{"formula": "the gas-phase abstraction TiF4 + H → TiF3 + HF", "xc": "ωB97M-V//ωB97X-D3(BJ)", "remark": "this method missed its lab check on activation energies", "enthalpy barrier at 298 K with respect to the free reactants on the doublet potential energy surface [kJ mol⁻¹]": 78.5}
{"formula": "fluorinated wurtzite ZnO(10-10), with 11.9 F per nm²", "case": "surface Zn atom (bonded to 2 O and 2 F, and to Cl of the adsorbate; 2.7 Å below the adsorbate-free surface's top heavy atom) beside reacted MoO2Cl2 (split into ClMoO2 (on F, O and Zn) and Cl (on Zn)), coverage 0.75 per nm²", "xc": "r2SCAN+rVV10", "remark": "the surface is metastable, as it has a lower form; other products may be lower", "smallest bonded Zn–O distance [angstrom]": 1.98, "max. Zn-O bond distance [angstrom]": 1.99, "smallest bonded Zn–F distance [angstrom]": 2.01, "max. Zn-F bond distance [angstrom]": 2.02, "interatomic distance of the Zn-Cl bond (substrate to adsorbate) [angstrom]": 2.40}
{"formula": "an O vacancy with added 2 H near the interface of amorphous SiO2 on amorphous InGaZnO4 (model 2)", "case": "2.3 Å into the amorphous InGaZnO4 from interface 1", "xc": "HISS", "remark": "one site in one model; includes a wider rearrangement of the stack; not checked against measurements", "binding energy against dissociation into 2 free H atoms (positive = bound), with charge 0 conserved [eV]": 5.06}
{"formula": "amorphous Si3N4, surface groups: 4.3 NH2/nm² + 4.3 NH/nm²", "case": "tricarbonyl(cycloheptatriene)molybdenum adsorbed on a full inhibitor layer of acetylacetone (enol) (bound by Hacac + NH2* → C5H7O2* + NH3; 3.4 per nm²), less one molecule per cell,, supercell area of 1.16 nm²", "xc": "r2SCAN+rVV10", "remark": "one patch of a glass that a learned potential made; the slab has a lower form", "shortest distance from the molecule's O to the surface's H [angstrom]": 2.41, "Mo height of the precursor above the pristine layer's top heavy atom [angstrom]": 0.8, "sum of the Bader net atomic charges over the adsorbed molecule [e]": -0.03}
{"formula": "the reaction CH3CHOH* → CH3CHO* + H* on Mo(110)", "xc": "rev-vdW-DF2", "stretched O-H bond length in the TS geometry (bond breaking) [angstrom]": 1.31, "transition-state imaginary-mode wavenumber with immobile slab atoms, sign dropped [cm⁻¹]": 1345, "q_ads(TS), net Bader charge [e]": -0.76, "E_ZPE(TS) − E_ZPE(IS) [eV]": -0.22}
{"formula": "gas-phase dissociative electron attachment e⁻ + SnH2(OMe)2 → SnH(OMe)2⁻ + H", "xc": "PBE0-D3(BJ)//ωB97X-D3(BJ)", "remark": "not checked against measurements", "thermodynamic threshold energy at 0 K [eV]": 0.45}
{"formula": "tetragonal Mo5Si3", "sg": "I4/mcm", "case": "Mo-rich by 0.2 at.%", "xc": "RPBE + transition-state theory with r2SCAN vibrations", "remark": "the same calculation in r2SCAN missed its lab check on diffusion in compounds; a lower path may exist", "Ea of Mo net-transport diffusivity (not tracer) at 300 °C, ∥ c [eV]": 3.33, "log10 D_Mo (cm²/s) at 100 °C, ∥ c, net transport, not tracer": -45.1, "log10 D_Mo (cm²/s) at 300 °C, ∥ c, net transport, not tracer": -29.4, "log10 D_Mo (cm²/s) at 400 °C, ∥ c, net transport, not tracer": -25.1}
{"formula": "HfZrO4", "sg": "Pc", "case": "Pt on Hf's site, net spin 0 μB at charge 0 and 1 μB at charge -1", "xc": "DFT-HSE06", "remark": "from an extrapolated curve; such barriers missed their lab check, and real ones can be far lower", "height of the crossing point above the initial-state minimum in the configuration coordinate diagram, electron capture at q = 0 [eV]": 0.16}
{"formula": "CH3C(CH3)OH(ads) → CH3C(CH2)OH(ads) + H(ads) on the Cu(111) surface", "xc": "harmonic transition-state theory on RPBE//rev-vdW-DF2", "log10(kf/s⁻¹) at 200 °C": 13.0, "log10(kf/s⁻¹) at 300 °C": 13.1, "log10(kf/s⁻¹) at 400 °C": 13.1, "common logarithm of the rate constant of the back reaction in s⁻¹ per site, at 300 °C and unit coverages": 8.4}
{"formula": "orthorhombic Ni2Si", "sg": "Pnma", "case": "(110) facet, outer planes as cut: Si/Ni/Ni/Ni at depths of 0.0/0.1/0.5/0.8 Å, axes: 5.0 × 3.7 × 7.0 Å", "xc": "RPBE//rev-vdW-DF2", "remark": "not checked against measurements", "surface energy [J/m²]": 1.73}
{"formula": "an isolated pair of neutral He and La atoms", "case": "lowest electronic state found, relative to the separate atoms", "xc": "scalar-relativistic PBE0", "remark": "not checked against measurements", "interatomic potential at 0.35 Å [eV]": 669.7, "interatomic potential at 0.4 Å [eV]": 485.5, "interatomic potential at 0.45 Å [eV]": 363.4, "interatomic potential at 0.5 Å [eV]": 277.9, "interatomic potential at 0.6 Å [eV]": 167.4, "interatomic potential at 0.7 Å [eV]": 103.1}
{"formula": "amorphous InGaZnO_x (In/Ga/Zn molar ratio 2/1/1)", "case": "O atom (bonded to 3 In and 1 Zn; to 2 In and 1 Zn without the defect; 3.45 Å from the defect) at interstitial H (charge -1; as a hydroxyl; nearest metals In at 2.6 Å, Zn at 2.6 Å, In at 2.6 Å, In at 2.6 Å and Zn at 2.7 Å)", "xc": "LAK on r2SCAN geometries", "remark": "such values missed their lab check; a learned potential made the glass; it may ionize in a larger cell; metals trap two of the electrons, and in HSE06 such forms are almost never as stable as charge +1", "C_Q(¹⁷O) [MHz]": 1.37}